First-principles data

| Formula | Space group | System | Functional | Remark | Result |
|---|---|---|---|---|---|
| wurtzite AlN | P6$_{3}$mc | substitutional O on the N site neighboring a N vacancy, spin-1/2 center with charge +1, near-Cs symmetry | DD-PBE0 on HSE06 geometries | - | integrated spin density summed over all Al sites 0.70 electrons; integrated spin density summed over all N sites 0.23 electrons; integrated spin density summed over all O sites 0.07 electrons |
| reaction Ru(EtCp)(dmpd)* → Ru(CH3C(CH)CHC(CH2)CH3)(EtCp)* + H* on Ru(0001) precovered with 5.0 H per nm² | - | 1.59 nm² cell, dmpd: 2,4-dimethylpentadienyl | harmonic transition-state theory on RPBE//rev-vdW-DF2 | the search may have missed a lower arrangement of the layer; may be too fast, as any rise to the separated fragments isn't counted; the reactant is unbound in this method, so this means little | log10 k$_{fwd}$ (s⁻¹) at 200 °C 1.8; log10 k$_{fwd}$ (s⁻¹) at 300 °C 3.7; log10 k$_{fwd}$ (s⁻¹) at 400 °C 5.1 |
| Si$_{0.5}$Ge$_{0.5}$(100) with every Si–Ge dimer saturated by OH (on Si) and H (on Ge), adjacent dimers in a row oppositely oriented | - | C atom (in C2H4O2; bonded to 2 O and C, and to Ge of the surface) of reacted acetic acid (inserted into a surface Ge-Si bond), coverage 0.82 × 10¹⁴ cm⁻² | r²SCAN on r²SCAN+rVV10 geometries | one random arrangement of the alloy; other products may be lower | atoms-in-molecules (AIM) charge on C in the ground state 0.79 e; final-state Bader charge of C, including the core-hole charge -0.08 e; Bader electrons gained by the adsorbate upon core-hole creation (overestimates the charge transfer) 0.52 |
| single gas-phase pair of neutral C and V atoms | - | lowest-lying state found, central collision (b = 0), energy in the centre-of-mass frame | scalar-relativistic ωB97M-V | not checked against measurements | distance of closest approach r$_{0}$ at E = 1000 eV 0.3285 Å; distance of closest approach r$_{0}$ at E = 3000 eV 0.201 Å |
| oxidation of the Si–Si bond in the silicon cluster model Si(OH)$_{3}$-SiH$_{2}$OH by HO$_{2}$⁻ in aqueous solution | - | stepwise oxidation mechanism, 3 additional explicit waters, etchant concentration 1 mol/L | DLPNO-CCSD(T)/CBS//B3LYP-D4 plus ωB97M-V/SMD solvation | this method missed its lab check | ΔG(separated reactants → reactant complex) at 25 °C -13.5 kJ mol⁻¹; free energy ΔG of the first reaction intermediate (scissile bond intact) relative to the separate reactants at 25 °C -3.2 kJ mol⁻¹; Gibbs energy of the second transition state relative to the separated reactants (Si-O forms and Si-O breaks, 25 °C) 14.3 kJ/mol; ΔG(IM2) relative to isolated reactants (adduct, T = 25 °C) -4.5 kJ mol⁻¹; Gibbs energy of the third transition state relative to the separated reactants (Si-O forms, Si-Si breaks, O-O breaks and H transfer, 25 °C) 6.6 kJ/mol; free energy of the product complex with respect to the isolated reactants at 25 °C -609.1 kJ mol⁻¹ |
| β-Si$_{3}$N$_{4}$(0001) surface terminated with 6.0 OH nm⁻² and 6.0 NH nm⁻² | - | reaction O-H* + Hf(NMe2)4 → O-Hf(NMe2)3* + HNMe2 (Hf(NMe2)4 = tetrakis(dimethylamido)hafnium) at a full inhibitor layer of bis(dimethylamino)dimethylsilane (bound by SiMe2(NMe2)2 + H* → SiC4H12N* + C2H7N; 2.0 per nm²), less one molecule per cell,, supercell area of 1.50 nm² | r²SCAN+rVV10 | an unconfirmed saddle; the slab has a lower form | length of the reacting H–N bond in the transition-state structure 1.39 Å; length of the reacting Hf–O bond in the transition-state structure 3.93 Å; length of the reacting O–H bond in the transition-state structure 1.13 Å; length of the reacting Hf–N bond in the transition-state structure 2.14 Å |
| gaseous TaOF3 | - | name: trifluorooxotantalum | binary-encounter-Bethe (BEB) theory on Hartree-Fock orbitals with an ωB97M-V threshold | not checked against measurements; Hartree-Fock's electronic state may differ from DFT's | total electron-impact ionization cross section Q$_{ion}$(15 eV) 0.242 Å²; total electron-impact ionization cross section Q$_{ion}$(20 eV) 1.02 Å²; total electron-impact ionization cross section Q$_{ion}$(30 eV) 3.30 Å²; total electron-impact ionization cross section Q$_{ion}$(50 eV) 5.75 Å²; total electron-impact ionization cross section Q$_{ion}$(70 eV) 6.86 Å²; total electron-impact ionization cross section Q$_{ion}$(100 eV) 7.40 Å² |
| GaP | F-43m | Tl on Ga's site at the intrinsic stacking fault on (111), charge 0 | r²SCAN (VASP) | - | Q$_{Bader}$(Tl), site nearest the fault plane 0.5 e; distance from Tl on the site closest to the fault plane to its nearest P neighbor 2.547 Å; off-site shift Δr(Tl) at the site closest to the fault 0.02 Å; Bader charge on Tl in the bulk-like region far from the fault 0.5 e; smallest thallium–phosphorus separation well away from the fault 2.540 Å; distance of the Tl atom from its ideal site in the bulk-like region far from the fault 0.00 Å |
| a bilayer of MoSSe (Se-Mo-S from the bottom) on MoSe2 with its upper layer shifted 5/12 of the cell's long diagonal from AbA AcA stacking | - | sites lettered from the bottom, anions in capitals, strained to a common lattice, AbA BaB is at 1/3 | r²SCAN+rVV10 | not checked against measurements | E − E(AbA BaB) 10.34 meV per unit cell; spacing of the atomic planes bounding the van der Waals gap 3.336 Å; ΔV (top vacuum − bottom vacuum) -729.7 mV |
| CoSi | P213 | free-standing 0.44 nm thick (100) film, 8 atomic layers, both faces Co/Si-terminated and cut 0.87 Å above the next Co/Si layer, 300 K, current along the less conductive in-plane <100> axis | DFT-r2SCAN | not checked against measurements; the relaxation wasn't fully converged; magnetic here, unlike the bulk, perhaps spuriously; functionals differ widely on its moments | width-normalised ballistic conductance for a chemical potential shift of -0.2 eV 2.38 G₀/nm; width-normalised ballistic conductance for a chemical potential shift of -0.1 eV 2.39 G₀/nm; width-normalised ballistic conductance for a chemical potential shift of +0.1 eV 2.07 G₀/nm; width-normalised ballistic conductance for a chemical potential shift of +0.2 eV 2.22 G₀/nm |
| gaseous Mo(NH2)2⁻ | - | anion of: diamidomolybdenum | ωB97M-V//ωB97X-D3(BJ) | - | ground-state 2S + 1 value 4 |
| Si(001)-(2×1) surface terminated with hydrogen except at the reaction site | - | band of the wag of BH2 bonded to Ge and Si (one mode per cell) at the reacting site after the step B2H6(g) → BH3* + BH3(g) (at the two atoms of one dimer (bare Si and bare Ge)), simulation cell of 2.4 nm² | rev-vdW-DF2 | the product may have lower forms | harmonic vibrational wavenumber ν̃ 753 cm^-1 |